Simulation summary

At the DFT-r2SCAN level, CuIrHf₄ (No. 123) shows a per-atom electron population of the occupied Hf(5d) states of 3.1, a normalized first moment of the occupied Hf 5d projected density of states about E_F of -1.95 eV, a per-atom electron population of the occupied Ir(5d) states of 8.0, a normalized first moment of the occupied Ir 5d projected density of states about E_F of -3.50 eV, a per-atom electron population of the occupied Cu(3d) states of 9.7 and a normalized first moment of the occupied Cu 3d projected density of states about E_F of -3.43 eV. At the DFT-r2SCAN level, In₉Pt₄Mg₁₁ (No. 65) shows a per-atom electron population of the occupied Pt(5d) states of 9.4, a normalized first moment of the occupied Pt 5d projected density of states about E_F of -3.40 eV, a per-atom electron population of the occupied In(5s) states of 1.5, a normalized first moment of the occupied In 5s projected density of states about E_F of -5.63 eV, a per-atom electron population of the occupied In(5p) states of 2.8 and a normalized first moment of the occupied In 5p projected density of states about E_F of -3.09 eV. According to r2SCAN+rVV10, Ba6RhN2I3 (C2/m) has a per-atom electron population of the occupied I(5p) states of 5.7 and an occupied I 5p band centre relative to the VBM of -3.22 eV. According to DFT-r2SCAN, Rh₂Y₂La (No. 63) has a per-atom electron population of the occupied Rh(4d) states of 8.4 and a normalized first moment of the occupied Rh 4d projected density of states about E_F of -2.57 eV. According to DFT-r2SCAN, Ga₃RuTi₆ (No. 11) has a per-atom electron population of the occupied Ti(3d) states of 2.9, a normalized first moment of the occupied Ti 3d projected density of states about E_F of -1.59 eV, a per-atom electron population of the occupied Ru(4d) states of 7.3, a normalized first moment of the occupied Ru 4d projected density of states about E_F of -3.00 eV, a per-atom electron population of the occupied Ga(4s) states of 1.2 and a normalized first moment of the occupied Ga 4s projected density of states about E_F of -6.97 eV. At the DFT-r2SCAN level, Rb2TiCl2F4 (C2/m) shows a per-atom electron population of the occupied F(2p) states of 5.6 and an occupied F 2p band centre relative to the VBM of -2.58 eV. According to r2SCAN+U, Li2MnFe(BO3)2 (Cc) has a per-atom electron population of the occupied Mn(3d) states of 5.2, an occupied Mn 3d band centre relative to the VBM of -2.55 eV, a per-atom electron population of the occupied Fe(3d) states of 6.2, an occupied Fe 3d band centre relative to the VBM of -3.27 eV, a per-atom electron population of the occupied B(2p) states of 1.0 and an occupied B 2p band centre relative to the VBM of -5.97 eV. At the r2SCAN+rVV10 level, C₁₅H₁₇IO₃ (No. 2) shows a per-atom electron population of the occupied C(2p) states of 2.8, an occupied C 2p band centre relative to the VBM of -4.74 eV, a per-atom electron population of the occupied H(1s) states of 0.7, an occupied H 1s band centre relative to the VBM of -4.96 eV, a per-atom electron population of the occupied O(2p) states of 4.5 and an occupied O 2p band centre relative to the VBM of -3.43 eV. At the DFT-r2SCAN level, Ca2YRuO6 (P21/c) shows a per-atom electron population of the occupied Y(4d) states of 1.3, an occupied Y 4d band centre relative to the VBM of -3.10 eV, a per-atom electron population of the occupied Ru(4d) states of 5.5, an occupied Ru 4d band centre relative to the VBM of -4.18 eV, a per-atom electron population of the occupied O(2p) states of 5.0 and an occupied O 2p band centre relative to the VBM of -2.55 eV. At the DFT-r2SCAN level, Sn₄VHf (No. 140) shows a per-atom electron population of the occupied Hf(5d) states of 3.1, a normalized first moment of the occupied Hf 5d projected density of states about E_F of -2.26 eV, a per-atom electron population of the occupied V(3d) states of 4.0, a normalized first moment of the occupied V 3d projected density of states about E_F of -1.39 eV, a per-atom electron population of the occupied Sn(5s) states of 1.5 and a normalized first moment of the occupied Sn 5s projected density of states about E_F of -7.19 eV. At the DFT-r2SCAN level, Ni₈LaP₅ (No. 59) shows a per-atom electron population of the occupied P(3p) states of 3.8 and a normalized first moment of the occupied P 3p projected density of states about E_F of -5.49 eV. According to r2SCAN+rVV10, SnSr₂SbS₅ (No. 36) has a per-atom electron population of the occupied Sn(5s) states of 1.4, a normalized first moment of the occupied Sn 5s projected density of states about E_F of -8.35 eV, a per-atom electron population of the occupied Sn(5p) states of 2.0, a per-atom electron population of the occupied Sb(5s) states of 1.9, a normalized first moment of the occupied Sb 5s projected density of states about E_F of -9.31 eV and a per-atom electron population of the occupied Sb(5p) states of 2.4. At the DFT-r2SCAN level, CdRb₄Si₂O₇ (No. 2) shows a per-atom electron population of the occupied Rb(4p) states of 6.0, an occupied Rb 4p band centre relative to the VBM of -9.68 eV, a per-atom electron population of the occupied Cd(4d) states of 9.9, an occupied Cd 4d band centre relative to the VBM of -7.34 eV, a per-atom electron population of the occupied Si(3p) states of 0.9 and an occupied Si 3p band centre relative to the VBM of -3.90 eV. At the DFT-r2SCAN level, AgLaSbO (No. 129) shows a per-atom electron population of the occupied La(5d) states of 1.4, a normalized first moment of the occupied La 5d projected density of states about E_F of -3.94 eV, a per-atom electron population of the occupied La(4f) states of 0.2, a normalized first moment of the occupied La 4f projected density of states about E_F of -3.09 eV, a per-atom electron population of the occupied Ag(4d) states of 9.8 and a normalized first moment of the occupied Ag 4d projected density of states about E_F of -4.57 eV. At the DFT-r2SCAN level, TiCdYbSbO₇ (No. 74) shows a per-atom electron population of the occupied O(2p) states of 5.0 and an occupied O 2p band centre relative to the VBM of -2.58 eV. At the DFT-r2SCAN level, AlPtScSi (No. 36) shows a per-atom electron population of the occupied Sc(3d) states of 1.9, a normalized first moment of the occupied Sc 3d projected density of states about E_F of -2.68 eV, a per-atom electron population of the occupied Pt(5d) states of 9.0, a normalized first moment of the occupied Pt 5d projected density of states about E_F of -4.97 eV, a per-atom electron population of the occupied Al(3p) states of 2.3 and a normalized first moment of the occupied Al 3p projected density of states about E_F of -4.32 eV. According to DFT-r2SCAN, V₂S₃ (No. 14) has a per-atom electron population of the occupied V(3d) states of 3.7, a normalized first moment of the occupied V 3d projected density of states about E_F of -2.17 eV, a per-atom electron population of the occupied S(3p) states of 4.6 and a normalized first moment of the occupied S 3p projected density of states about E_F of -3.63 eV. At the DFT-r2SCAN level, Bi3SnO7 (C2221) shows a per-atom electron population of the occupied Sn(5p) states of 0.9, an occupied Sn 5p band centre relative to the VBM of -4.39 eV, a per-atom electron population of the occupied O(2p) states of 5.0 and an occupied O 2p band centre relative to the VBM of -2.93 eV. At the DFT-r2SCAN level, K3La2YO6 (C2/m) shows a per-atom electron population of the occupied K(3p) states of 6.0, an occupied K 3p band centre relative to the VBM of -12.35 eV, a per-atom electron population of the occupied La(5d) states of 1.2, an occupied La 5d band centre relative to the VBM of -1.50 eV, a per-atom electron population of the occupied La(4f) states of 0.2 and an occupied La 4f band centre relative to the VBM of -0.61 eV. At the r2SCAN+rVV10 level, Ba3GaAs3 (Cmce) shows a per-atom electron population of the occupied Ba(5p) states of 6.0, an occupied Ba 5p band centre relative to the VBM of -13.18 eV, a per-atom electron population of the occupied Ga(4s) states of 1.1, an occupied Ga 4s band centre relative to the VBM of -6.71 eV, a per-atom electron population of the occupied Ga(4p) states of 2.1 and a per-atom electron population of the occupied As(4s) states of 1.7. According to DFT-r2SCAN, Ba₂CaV₂O₁₈P₄ (No. 7) has a per-atom electron population of the occupied O(2p) states of 5.0 and an occupied O 2p band centre relative to the VBM of -2.72 eV. At the r2SCAN+rVV10 level, Sn₃Sb₄ (No. 215) shows a per-atom electron population of the occupied Sn(5s) states of 1.4, an occupied Sn 5s band centre relative to the VBM of -7.53 eV, a per-atom electron population of the occupied Sn(5p) states of 2.5, an occupied Sn 5p band centre relative to the VBM of -3.24 eV, a per-atom electron population of the occupied Sb(5s) states of 1.7 and an occupied Sb 5s band centre relative to the VBM of -8.87 eV. According to DFT-r2SCAN, ZnInGaS4 (I-4) has a per-atom electron population of the occupied Zn(3d) states of 10, an occupied Zn 3d band centre relative to the VBM of -5.87 eV, a per-atom electron population of the occupied In(5s) states of 0.9, an occupied In 5s band centre relative to the VBM of -5.97 eV, a per-atom electron population of the occupied In(5p) states of 1.5 and a per-atom electron population of the occupied Ga(4s) states of 0.9. At the r2SCAN+rVV10 level, Ba₃Na₃AsP₂ (No. 189) shows a per-atom electron population of the occupied Ba(5p) states of 6.0, an occupied Ba 5p band centre relative to the VBM of -13.18 eV, a per-atom electron population of the occupied As(4s) states of 1.8, an occupied As 4s band centre relative to the VBM of -9.27 eV, a per-atom electron population of the occupied As(4p) states of 4.8 and an occupied As 4p band centre relative to the VBM of -1.24 eV. At the r2SCAN+U+rVV10 level, RbCoRhCl6 (C2) shows a per-atom electron population of the occupied Cl(3p) states of 5.5 and an occupied Cl 3p band centre relative to the VBM of -2.65 eV. At the DFT-r2SCAN level, V₂TiSrO₈ (No. 164) shows a per-atom electron population of the occupied Ti(3d) states of 1.9, an occupied Ti 3d band centre relative to the VBM of -3.52 eV, a per-atom electron population of the occupied V(3d) states of 2.9, an occupied V 3d band centre relative to the VBM of -3.18 eV, a per-atom electron population of the occupied O(2p) states of 4.8 and an occupied O 2p band centre relative to the VBM of -2.20 eV. According to DFT-r2SCAN, double perovskite NbScBa₂O₆ has a per-atom electron population of the occupied Ba(5p) states of 5.9, an occupied Ba 5p band centre relative to the VBM of -10.39 eV, a per-atom electron population of the occupied Sc(3d) states of 1.2, an occupied Sc 3d band centre relative to the VBM of -2.41 eV, a per-atom electron population of the occupied Nb(4d) states of 2.6 and an occupied Nb 4d band centre relative to the VBM of -3.28 eV. According to DFT-r2SCAN, Bi₂Pd₇Se₂ (No. 12) has a per-atom electron population of the occupied Se(4p) states of 4.3 and a normalized first moment of the occupied Se 4p projected density of states about E_F of -4.51 eV. According to r2SCAN+rVV10, CuC₃₂N₈Cl₁₆ (No. 12) has a per-atom electron population of the occupied Cu(3d) states of 9.3, an occupied Cu 3d band centre relative to the VBM of -3.39 eV, a per-atom electron population of the occupied C(2p) states of 2.4, an occupied C 2p band centre relative to the VBM of -6.18 eV, a per-atom electron population of the occupied N(2p) states of 3.5 and an occupied N 2p band centre relative to the VBM of -4.87 eV. At the r2SCAN+rVV10 level, Mg₃(PO₄)₂·8H₂O (No. 12) shows a per-atom electron population of the occupied H(1s) states of 0.4, an occupied H 1s band centre relative to the VBM of -6.90 eV, a per-atom electron population of the occupied P(3p) states of 1.0, an occupied P 3p band centre relative to the VBM of -4.61 eV, a per-atom electron population of the occupied O(2p) states of 5.1 and an occupied O 2p band centre relative to the VBM of -3.14 eV. At the r2SCAN+U level, C16H12N4O22Rb2U (P-1) shows a per-atom electron population of the occupied Rb(4p) states of 6.0, an occupied Rb 4p band centre relative to the VBM of -8.15 eV, a per-atom electron population of the occupied U(6d) states of 1.7, an occupied U 6d band centre relative to the VBM of -3.39 eV, a per-atom electron population of the occupied U(5f) states of 2.6 and an occupied U 5f band centre relative to the VBM of -1.77 eV. According to r2SCAN+rVV10, TlK₂CsI₄ (No. 10) has a per-atom electron population of the occupied Tl(6p) states of 0.9, a per-atom electron population of the occupied I(5p) states of 5.6 and an occupied I 5p band centre relative to the VBM of -0.85 eV.